DFT results

| Formula | Space group | Theory | Density of states within about 0.2 eV of the Fermi level [states/eV per atom] |
|---|---|---|---|
| Ta2S5 (tantalum sulfide) | I4/mmm | RPBE | 0.437 |